A sheet of GaSe (-1.2% biaxial strain in its plane) was studied in r2SCAN, where its electron affinity equals 3.36 eV.

SnGe2O6 [C2] ((010) in-plane biaxial strain of +1%) was studied in PBE, where its volume equals 15.8 Å³/atom.

BaCaTi2O6 [I-42m] was studied in PBE (remark: doubtful: it includes the strain energy of another functional's geometry), where its formation energy equals -3.06 eV/atom.

NaLaZr2O6 [Pmma] (ordered Pmma structure with 67% unlike-atom pairs) was studied in r2SCAN, where its calculated band gap equals 4.14 eV.

GaAlP2 [P-4m2] (-2.4% biaxial strain in the (100) plane) was studied in RPBE+D3, where its hole mass (harmonic mean over directions) equals 0.294 m_e, its energy relative to the unstrained cell equals 13.44 meV/atom and its mean in-plane stress, positive in tension equals -4.339 GPa.

Within r2SCAN, half-Heusler TaFeSb is found to have a lowest optical phonon at the zone centre (negative if imaginary) of 181.8 cm⁻¹.

Within AM05, MgZn4O5 [Cm] ((100) in-plane biaxial strain of -1%) is found to have a hole mass (harmonic mean over directions) of 0.557 m_e.

Within PBEsol, PtCoCuAl [Pmmm] (at 9 GPa) is found to have a lattice constant a of 3.447 Å, a lattice constant b of 3.725 Å, a lattice constant c of 3.724 Å, a density of 11.96 g/cm³, a mean distance to the nearest neighbour of 2.537 Å and a mean distance from the Co site to its 12 nearest neighbours of 2.570 Å.

Sr2RuO2S2 [Imm2] ((001) in-plane biaxial strain of +1%) was studied in r2SCAN (remark: doubtful: the average over energy may be far from the value at the Fermi level itself, and can even change the other way), where its density of states within about 0.2 eV of the Fermi level equals 0.470 states/eV per atom.

Cd2SeTe [P3m1] ((0001) in-plane biaxial strain of -3%) was studied in PET-OMat-S (machine-learned potential), where its volume equals 31.9 Å³/atom.

B4SbAs3 [P-43m] was studied in HSE06@PBE, where its calculated band gap equals 1.63 eV.

Within LDA, Bi2Sn2O7 (bismuth tin oxide) [Fd-3m] (using the Bi2Ru2O7 cell parameters) is found to have a hole mass (harmonic mean over directions) of 2.700 m_e.

In5AlP4As2 [Cm] was studied in r2SCAN, where its volume equals 25.6 Å³/atom.

Within PBEsol, tetragonal tungsten silicide ((100) in-plane biaxial strain of -1.5%) is found to have a lowest optical phonon at the zone centre (negative if imaginary) of 271.6 cm⁻¹.

Within PET-OMAD-S (machine-learned potential), WMoSi4 [P2] (-2.4% biaxial strain in the (001) plane, other dimensions held) is found to have an energy relative to the unstrained cell of 26.57 meV/atom and a mean in-plane stress, positive in tension of -14.22 GPa.

Within PBE, MgZnTe2 [P-4m2] is found to have a formation energy of -0.71 eV/atom.